{"compound": "ScZn3GaS6", "space_group": "R3m", "method": "HSE06", "theoretical VBM–CBM gap [eV]": 0.68}